DFT results

formula, space group, case, functional, remark, result
Na2ZrTeO6, R-3, -, GGA-PBEsol, -, hole mass (harmonic mean over directions) 2.909 m_e; elastic constant C11 258.2 GPa; elastic constant C12 74.89 GPa; elastic constant C13 84.40 GPa; elastic constant C33 227.5 GPa
RbCdCl2Br, P4/mmm, +2% uniaxial strain along [001], EV93, doubtful, hole mass (harmonic mean over directions) 0.667 m_e